Simulation summary

According to HSE06 hybrid DFT, wurtzite AlN with zirconium substituted on 18.8% of cation sites and a compensating cation-vacancy concentration of 6.25% of cation sites (fully relaxed, single Al36Zr9N48 SQS) has a static permittivity perpendicular to c (at fixed strain) of 9.44 and a static permittivity along c (at fixed strain) of 16.16.
According to r2SCAN+rVV10, polar orthorhombic (Pca21) Hf0.5Zr0.5O2 with Ba on 3.12% of the cation sites and compensating vacancies on 1.56% of the O sites ((111) film, -3% biaxial strain, one Zr16Hf15BaO63 SQS) has a mean Bader charge of Ba of 1.52 e, a mean Bader charge of Hf of 2.71 e, a mean Bader charge of Zr of 2.68 e and a mean Bader charge of O of -1.35 e.
At the PBE0-D3(BJ)//ωB97X-D3(BJ) level, the gas-phase protolysis Ru(C2H5)Cp(CO)2 + HCl → Ru(C2H5)Cl(CO)2 + CpH (remark: the same calculation in ωB97M-V missed its lab check on transition metals' reaction enthalpies) shows a reaction enthalpy at 298 K of 95.7 kJ/mol.
According to r2SCAN+rVV10, a Pca2_1 Hf0.5Zr0.5O2 (111) slab in vacuum (5 cation layers) ([001] polar axis, Hf and Zr on alternating atomic planes, coverage per 45 Å² of 1 NH2⁻ (positive face) and 1 H⁺ (negative face)) (remark: not checked against measurements) has a mean bond length of O bound to 2 cations (at the polarization's negative face) of 2.00 Å, a mean Bader charge of O bound to 2 cations (at the polarization's negative face) of -1.27 e, a mean bond length of O bound to 3 cations (at the polarization's negative face) of 2.15 Å, a mean Bader charge of O bound to 3 cations (at the polarization's negative face) of -1.34 e, a mean bond length of O bound to 4 cations (at the polarization's negative face) of 2.18 Å and a mean Bader charge of O bound to 4 cations (at the polarization's negative face) of -1.33 e.
According to harmonic transition-state theory on optB88-vdW//rev-vdW-DF2, the surface step Ta(CH3)2* + H* ⟶ Ta(CH3)* + CH4* on TaSi2(10-12) terminated by Si (remark: the same calculation in rev-vdW-DF2 missed its lab check on barriers) has a log10 of the forward rate constant in s⁻¹ (200 °C, per site at unit coverages) of 4.7, a log10 of the forward rate constant in s⁻¹ (300 °C, per site at unit coverages) of 6.2, a log10 of the forward rate constant in s⁻¹ (400 °C, per site at unit coverages) of 7.3 and a log10 of the backward rate constant in s⁻¹ (300 °C, per site at unit coverages) of 0.4.
According to r2SCAN with semicore states, a Ga atom (bonded to 5 O at 1.88 to 2.04 Å) in amorphous Ga2O3 (quenched, defect-free, sample ID 1) (remark: such values missed their lab check; a learned potential made the glass; the sign means little, as η is near 1) has a quadrupole coupling C_Q of ⁷¹Ga of -5.3 MHz.
At the r2SCAN with HSE06 band edges level, Si at an interstitial site (Si_i) in boron carbide (Cm) (remark: a lower state may be missing) shows a highest stable charge of 4 e.
At the r2SCAN+rVV10 level, a 4-layer stack of MoSi2N4 in AbBcBbA BcCaCcB AbBcBbA BcCaCcB stacking (atomic planes listed from the bottom, A/B/C for anions and a/b/c for cations) (remark: not checked against measurements) shows a mean electrostatic potential at layer 2's atoms minus layer 1's (from the bottom) of 129.6 mV, an electron transfer upward from layer 1 to layer 2 of -2.64 ×10¹² cm⁻², a mean electrostatic potential at layer 3's atoms minus layer 2's (from the bottom) of -125.6 mV, an electron transfer upward from layer 2 to layer 3 of 2.67 ×10¹² cm⁻², a mean electrostatic potential at layer 4's atoms minus layer 3's (from the bottom) of 122.9 mV and an electron transfer upward from layer 3 to layer 4 of -2.65 ×10¹² cm⁻².
According to DD-PBE0 on r2SCAN geometries, amorphous GeSe2 with one added Co atom (q = +1, mean over supercells) (remark: not checked against measurements; a learned potential made the glass; the guest binds to a flaw of the glass in some cells) has a barrier to migrate 10 Å from its lowest site of 0.99 eV.
According to LAK on r2SCAN geometries, an O atom (bonded to 3 In at 2.04 to 2.09 Å) in amorphous In2O3 (defect-free, quenched sample 1) (remark: such values missed their lab check; a learned potential made the glass) has a quadrupole coupling C_Q of ¹⁷O of 3.24 MHz.
At the LC-ωPBE-D3(BJ)/SMD//B3LYP-D4 level, the reaction of the HF2⁻ anion with Ge(SiH3)3–SiH3 (model compound for SiGe) that cleaves the Ge–Si linkage in water (3 extra explicit H2O, [etchant] = 1 M, direct route, no adduct) (remark: this method missed its lab check; the change with temperature is unreliable; ωB97M-V's barriers for Ge and SiGe are far above those from measured etch rates) shows a log10 of the Eyring rate per bond in s⁻¹ (80 °C, 1 mol/L of etchant) of -17.3.
According to r2SCAN with HSE06 band edges, Ag at an interstitial site (Ag_i) in disilicon dinitride oxide (Cmc2_1) (remark: a lower state may be missing; the carriers may be the host's own; a further charge may be stable) has a highest stable charge of 1 e and a lowest stable charge of -1 e.